First-principles data

SrGe4O9 [P321], (11-21) surface; r2SCAN; surface energy 0.9 J/m²
trigonal Sr3LaAgMn2O9(11-20) [P321, #150]; r2SCAN+U (remark: may be polar); surface energy 1.0 J/m²
cubic Nb3C4(211) [Pm-3m, #221]; r2SCAN; surface energy 0.5 J/m²
monoclinic MgHf3S6(131) [C2/m, #12]; r2SCAN+rVV10; surface energy 0.7 J/m²
trigonal TiMo2C2(10-12) [P-3m1, #164]; PBEsol; surface energy 2.5 J/m²
monoclinic ZrTe2Br5(10-1) [C2/m, #12]; r2SCAN+rVV10; surface energy 0.2 J/m²
LaTmSc2O6 [Pmc21], (211) surface; r2SCAN; surface energy 1.3 J/m²
SOF2 [Pmn21], (110) surface; r2SCAN+rVV10; surface energy 0.1 J/m²